Computed values

According to r²SCAN+D3(BJ), a 2D sheet of rhombohedral HfSeHBr [R3m] (1 layer) has a vertical distance between the top and bottom atoms of 3.640 angstrom and a lattice parameter along the a axis of 3.565 angstrom.
According to HSE, the (100) surface of Cd4FeOSe4 [I-4] (9.1 Å film) has an ionization energy of 6.16 eV.
According to GGA-PBEsol, Nb8Pd [Fmmm] has a DOS near EF (about ±0.2 eV) of 0.925 states/eV per atom, a VRH shear modulus G of 60.17 GPa, an E_VRH of 163.3 GPa, a polycrystalline Poisson's ratio ν (Hill average) of 0.357, a longitudinal acoustic velocity (polycrystalline average) of 5.449 km/s and a polycrystalline shear wave velocity of 2.567 km/s.
According to GGA-PBEsol, Pd_Ag in tetragonal Nb2MoRu4Ag [P4/mmm] (1 in 4) has a DOS near EF (about ±0.4 eV) of 0.938 states/eV per atom.
According to HSE, the (001) surface of Sc2Se3 [Fddd] (11.4 Å film) has a calculated smallest valence-to-conduction band gap at the same k-point of 2.099 eV. Measurements on bulk Sc2Se3 (Fddd) find a band gap of 2.13 eV.
At the HSE level, monoclinic Ir2BiSbSe2 [P2_1] shows a strong-absorption onset (α = 10 μm⁻¹) of 2.137 eV, a reflectance R at λ = 589 nm of 43.32 %, a real refractive index (589 nm) of 4.813, an optical extinction coefficient at a wavelength of 589 nm of 0.415, a real refractive index (193 nm) of 1.999 and an optical extinction coefficient at a wavelength of 193 nm of 2.385.
According to HISS, monoclinic PtTa2Se6 [C2/m] has a calculated VBM–CBM gap of 0.00 eV.
At the r²SCAN level, Va_Y^{0} in tetragonal Y2SiS [I4_1/amd] (32-atom cell) shows a DOS near EF (about ±0.4 eV) of 0.380 states/eV per atom.